We ran PET-OMAD-S (machine-learned potential) on Rh4ZrY3 (No. 123) (ε_biax = -1% in the (001) plane) and found that its energy relative to the unstrained cell is 1.764 meV/atom and its mean in-plane stress, positive in tension is -1.524 GPa. We ran PET-OMAD-S (machine-learned potential) on SrCuO2 (Cmcm) (+2.25% shear strain between [001] and [100]) and found that its energy relative to the unstrained cell is 0.719 meV/atom and its shear stress is 0.723 GPa. When kesterite SnZnCu2Se4 (-1% strain applied along the [100] axis) is calculated with vdW-DF2, the energy relative to the unstrained cell is 0.282 meV/atom and the uniaxial stress, positive in tension is -0.325 GPa. When AuPt2Sr6 (No. 162) (ε_biax = -2.4% in the (0001) plane) is calculated with r2SCAN, the energy relative to the unstrained cell is 7.222 meV/atom and the mean in-plane stress, positive in tension is -1.243 GPa.